Calculated properties

Formula; System; Method; Remark; Shortest bond length Si-Co [Å]; Longest bond length Si-Co [Å]; Shortest bond length Si-Si [Å]; Longest bond length Si-Si [Å]; Bond length Si-Cl (to the adsorbate) [Å]
adsorbate-free (111) surface of CoSi2 with Si/Co/Si as its top three atomic layers; "surface Si atom (bonded to 3 Co and 3 Si, and to Cl of the adsorbate; level with the adsorbate-free surface's top heavy atom; one of 3 alike) beside reacted WCl6 (split into Cl5W (on Co and Si) and Cl (on Si)), adsorbate coverage of 0.91 per nm²"; r2SCAN+rVV10; other products may be lower; 2.23; 2.30; 2.54; 2.61; 2.16